Computed values

| compound | space group | system | method | result | measured |
|---|---|---|---|---|---|
| cubic CsRbPa2Se6 | Fm-3m | - | DFT (r2SCAN) | crystallographic density D_x 5.73 g/cm^3; energy above the lowest-energy combination of other phases 0 meV per atom; cohesive energy E_c 4.57 eV atom⁻¹ | - |
| tetragonal Rb2LiBaCl5 | I4/mcm | - | DFT-PBE | crystallographic density D_x 3.18 g/cm^3; energy above the lowest-energy combination of other phases 52 meV per atom; cohesive energy E_c 3.48 eV atom⁻¹ | - |
| RbNa2ScF6 | R3 | - | DFT (r2SCAN) | crystallographic density D_x 3.27 g/cm^3; cohesive energy E_c 4.74 eV atom⁻¹ | - |
| τ-MnAl | P4/mmm | - | DFT (r2SCAN) | crystallographic density D_x 4.90 g/cm^3; energy above the lowest-energy combination of other phases -66 meV per atom; cohesive energy E_c 3.73 eV atom⁻¹; density of states at the Fermi level 0.36 per eV per atom | MnAl (τ (L1_0), P4/mmm): density = 5.2 g/cm³ |
| Li3Ni2RuO6 | C2/m | - | r2SCAN+U | crystallographic density D_x 5.11 g/cm^3; energy above the lowest-energy combination of other phases 59 meV per atom; density of states at the Fermi level 0.11 per eV per atom | - |
| orthorhombic ReNF | Pna21 | no spin | DFT (r2SCAN) | crystallographic density D_x 10.83 g/cm^3; cohesive energy E_c 5.03 eV atom⁻¹; density of states at the Fermi level 0.30 per eV per atom | - |
| monoclinic vanadium pentoxide | C2/m | - | r2SCAN+rVV10 | crystallographic density D_x 3.24 g/cm^3; energy above the lowest-energy combination of other phases 29 meV per atom; cohesive energy E_c 5.91 eV atom⁻¹ | V2O5 (Pmmn): density = 3.35 g/cm³ (298 K), cohesive energy = 5.6292 eV per atom (0 K) |
| triclinic Li8Sb2O8(O2) | P-1 | - | DFT (r2SCAN) | crystallographic density D_x 4.02 g/cm^3; energy above the lowest-energy combination of other phases 64 meV per atom; cohesive energy E_c 4.17 eV atom⁻¹ | - |
| TlInS2-II | R-3m | - | r2SCAN+rVV10 | crystallographic density D_x 6.69 g/cm^3; energy above the lowest-energy combination of other phases -41 meV per atom; cohesive energy E_c 3.50 eV atom⁻¹ | - |
| tetragonal ScFe4Si8 | I4/mmm | - | DFT (r2SCAN) | crystallographic density D_x 5.28 g/cm^3; energy above the lowest-energy combination of other phases 220 meV per atom; cohesive energy E_c 4.78 eV atom⁻¹; density of states at the Fermi level 0.36 per eV per atom | - |
| orthorhombic bismuth metasilicate | Cmc21 | - | DFT (r2SCAN) | crystallographic density D_x 7.82 g/cm^3; energy above the lowest-energy combination of other phases 11 meV per atom; cohesive energy E_c 4.91 eV atom⁻¹ | - |
| hexagonal La3Pd3SnP2 | P63/mmc | - | DFT (r2SCAN) | crystallographic density D_x 7.38 g/cm^3; energy above the lowest-energy combination of other phases 49 meV per atom; cohesive energy E_c 5.03 eV atom⁻¹; density of states at the Fermi level 0.17 per eV per atom | - |
| monoclinic CaLu2Ag2S5 | Cm | - | DFT (r2SCAN) | crystallographic density D_x 5.95 g/cm^3; energy above the lowest-energy combination of other phases 26 meV per atom; cohesive energy E_c 4.80 eV atom⁻¹ | - |
| tetragonal NaScSnS4 | P4122 | - | DFT (r2SCAN) | crystallographic density D_x 3.19 g/cm^3; energy above the lowest-energy combination of other phases 70 meV per atom; cohesive energy E_c 4.18 eV atom⁻¹ | - |
| Ba2P7Cl | P21/m | - | r2SCAN+rVV10 | crystallographic density D_x 3.47 g/cm^3; energy above the lowest-energy combination of other phases -12 meV per atom; cohesive energy E_c 4.06 eV atom⁻¹ | - |
| monoclinic PtMoO4 | C2/c | - | DFT (r2SCAN) | crystallographic density D_x 7.11 g/cm^3; energy above the lowest-energy combination of other phases 50 meV per atom; cohesive energy E_c 5.28 eV atom⁻¹ | - |